We ran rev-vdW-DF2 on a neutral missing Mo atom (site 2 of 2) in orthorhombic Mo2ReS8V [Pmm2, no. 25] (supercell of 24 atoms) and found that its mean outward shift of the defect site's first shell of neighbours is 0.016 Å and its largest shift of a host atom is 0.131 Å.